{"compound": "TaW₄MoAs₆", "space_group": "P3m1", "system": "+1.6% uniaxial strain along [0001]", "method": "WC", "density of states N(E) averaged over approximately EF ± 0.4 eV [states/eV per atom]": 1.019}